First-principles data

At the DD-r²SCANH with spin-orbit coupling level, Na4WO5 (P-1) shows an excess of the least direct gap over the band gap by DD-r2SCANH of 0.02 eV.

At the LDA level, GaBeLa (P$\bar{6}$m2, no. 187) shows a formation energy of -0.3 eV per atom.